First-principles data

- cubic BeTe4Zn3 (P-43m), vacancy on the Zn sublattice: r2SCAN+rVV10 with HSE06 band edges (remark: further charges may be stable) number of unpaired spins in charge state -1 1, number of unpaired spins in charge state -2 0.00
- orthorhombic GaLaOS2 (010) (Pbcm), S termination above La, from the bulk band edges: DFT-r2SCAN electron affinity (EA) 3.7 eV